According to HSE06+D3, layered VLiO2 (R-3m) has an energy of formation of -2.63 eV/atom.
At the LDA level, rhombohedral germanium telluride shows an energy of formation of -0.09 eV/atom. In experiments on it, the formation enthalpy is -33.4 kJ/mol (298 K).